First-principles data

- AgLuTe2 (space group P-42_1m), (1 0 0)-oriented surface, thickness t = 13.7 Å: HISS conduction band minimum below the vacuum level 4.37 eV
- ordered InTe0.5S0.5 (space group Pmn2_1), (1 1 0)-oriented surface, thickness t = 15.6 Å: DFT-HSE06 conduction band minimum below the vacuum level 3.98 eV
- CuGdO2, (11-20)-oriented film, ~7 Å thick, indexed on the ordered crystal's axes, outermost Gd replaced by La: DFT-PBEsol conduction band minimum below the vacuum level 1.32 eV
- Ag4BaAs2 (space group P4_2/mnm), (0 0 1)-oriented surface, thickness t = 4.3 Å: DFT-r2SCAN conduction band minimum below the vacuum level 1.66 eV